Formula, System, Method, Force on the TiO group directed back towards the surface at 9.54 fs [eV/Å], Force on the TiO group directed back towards the surface at 20.12 fs [eV/Å], Force on the TiO group directed back towards the surface at 31.69 fs [eV/Å], Force on the TiO group directed back towards the surface at 44.69 fs [eV/Å], Force on the TiO group directed back towards the surface at 62.43 fs [eV/Å], Force on the TiO group directed back towards the surface at 82.05 fs [eV/Å]
"initially bare TiN(100), then modified (N replaced by O: 8.4 per nm²)", "recoil ejection of TiO from the surface, kick along the outward normal to the group TiO as a whole with ligands that it shared with its neighbours, which has 2 Ti-N, 2 Ti-O and 4 O-Ti bonds to the surface and whose Ti lies 0.36 Å below the highest atom, 0.71 nm² cell at 0 K, one trajectory after a recoil of 10.32 eV", r2SCAN molecular dynamics, 3.10, 3.65, 3.95, 2.82, 2.39, 1.95